CHCHC adsorbed on Rh(111) precovered with 4.0 I per nm², 1.01 nm² cell by rev-vdW-DF2 -> shortest bond from adsorbate C to surface Rh 1.93 Å, longest C-C bond length within the adsorbate 1.43 Å, C-H bond length within the adsorbate 1.10 Å